DFT results

According to r²SCAN, the CoIr4(101) surface [I4/m, No. 87] (terminated by half a layer of Co, with Ir beneath) has a surface relaxation Δz of the outer Co atoms (relative to the slab center, outward positive) of -0.19 Å.
According to r²SCAN, the IrGa3(111) surface [P42/mnm, No. 136] (Ga-terminated, with half a layer of Ga and 2 Ga beneath) has a surface relaxation Δz of the outer Ga atoms (relative to the slab center, outward positive) of 0.07 Å.
According to r²SCAN, the C15 ZrMo2(100) surface (terminated by half a layer of Mo, with Zr beneath) has a surface relaxation Δz of the outer Mo atoms (relative to the slab center, outward positive) of -0.22 Å.
At the r²SCAN level, the AgB2S4O16(100) surface [P-1, No. 2] (O-terminated, with SO2 beneath) shows a surface relaxation Δz of the outer O atoms (relative to the slab center, outward positive) of -0.05 Å.
According to r²SCAN, the ordered Hf0.8Zr0.2N(110) surface [I4/m, No. 87] (terminated by half a layer of ZrN, with HfN beneath) has a surface relaxation Δz of the outer Zr atoms (relative to the slab center, outward positive) of -0.15 Å and a surface relaxation Δz of the outer N atoms (relative to the slab center, outward positive) of -0.05 Å.
According to r²SCAN, the (110) surface of BaPtGa [P213] (ending in Ba over BaPtGa) has a surface relaxation Δz of the outer Ba atoms (relative to the slab center, outward positive) of -0.15 Å.
According to r²SCAN, the (10-10) surface of La7Pd3 [P63mc] (ending in La over 2 La) has a surface relaxation Δz of the outer La atoms (relative to the slab center, outward positive) of 0.07 Å.
At the r²SCAN level, the (100) surface of CeN [Fm-3m] (ending in CeN over CeN) shows a surface relaxation Δz of the outer Ce atoms (relative to the slab center, outward positive) of -0.03 Å and a surface relaxation Δz of the outer N atoms (relative to the slab center, outward positive) of -0.17 Å.
At the r²SCAN level, the stannite-type CZTS(001) surface (terminated by half a layer of Cu, with 2 S beneath) shows a surface relaxation Δz of the outer Cu atoms (relative to the slab center, outward positive) of -1.04 Å.
At the r²SCAN level, the Ni3Pd2(10-11) surface [R-3m, No. 166] (terminated by half a layer of Ni, with Pd, Ni and Ni beneath) shows a surface relaxation Δz of the outer Ni atoms (relative to the slab center, outward positive) of -0.55 Å.
At the r²SCAN level, the Bi2CuSnS5(100) surface [Cmc21, No. 36] (Bi2CuSnS5-terminated, with Bi2CuSnS5 beneath) shows a surface relaxation Δz of the outer Sn atoms (relative to the slab center, outward positive) of 0.11 Å, a surface relaxation Δz of the outer Bi atoms (relative to the slab center, outward positive) of -0.11 Å and a surface relaxation Δz of the outer Cu atoms (relative to the slab center, outward positive) of -0.58 Å.
At the r²SCAN level, the (110) surface of LaP3O9 [C2221] (ending in LaO over 2 O) shows a surface relaxation Δz of the outer O atoms (relative to the slab center, outward positive) of -0.01 Å and a surface relaxation Δz of the outer La atoms (relative to the slab center, outward positive) of -0.30 Å.
According to r²SCAN, the Pd2AuBi(110) surface [Fm-3m, No. 225] (Pd2AuBi-terminated, with Pd2AuBi beneath) has a surface relaxation Δz of the outer Pd atoms (relative to the slab center, outward positive) of -0.20 Å, a surface relaxation Δz of the outer Au atoms (relative to the slab center, outward positive) of -0.03 Å and a surface relaxation Δz of the outer Bi atoms (relative to the slab center, outward positive) of 0.18 Å.
According to r²SCAN, the (11-1) surface of Mg3PtO2(BO3)2 [C2/m] (ending in O over 2 O) has a surface relaxation Δz of the outer O atoms (relative to the slab center, outward positive) of -0.16 Å.
According to r²SCAN, the (100) surface of VMo2S4 [C2/m] (ending in half a plane of V over S) has a surface relaxation Δz of the outer V atoms (relative to the slab center, outward positive) of -0.31 Å.
According to r2SCAN+rVV10, the Ba6BiSe4(100) surface [Cmcm, No. 63] (terminated by 0.5 Bi (out of Ba6BiSe4), with Ba6Bi0.5Se4 (out of Ba6BiSe4) and Ba6BiSe4 beneath) has a surface relaxation Δz of the outer Bi atoms (relative to the slab center, outward positive) of -0.21 Å.